Calculated properties

At the DFT (LDA) level, Hf3SnSe3S5 [Cm] (remark: doubtful: it includes the strain energy of another functional's geometry) shows an enthalpy of mixing ΔH_mix from the Cm end members Sn4Se3S5 and Hf4Se3S5 of 54.46 meV per atom.
According to DFT-PBE, Hf2Sn2Se3S5 [Cm] (remark: doubtful: it includes the strain energy of another functional's geometry) has an enthalpy of mixing ΔH_mix from the Cm end members Sn4Se3S5 and Hf4Se3S5 of 40.17 meV per atom.